optPBE-vdW run on FePd2Cu in P4/mmm, (110) surface, 7.7 Å film finished: electron work function = 4.94 eV
HSE06 run on Pt3CoFe2, slab cut parallel to the (010) plane, approximately 11 Å in thickness, {110}-oriented in the parent tetragonal frame, ruthenium in place of the outermost iron (remark: doubtful) finished: electron work function = 4.95 eV
HSE06 run on Zr2Mg(10-11) surface in C2/m, 8.2 Å slab finished: electron work function = 3.77 eV
r2SCAN run on Mn2CrSi(110) surface in Fm-3m, 3.9 Å slab (remark: doubtful) finished: electron work function = 4.70 eV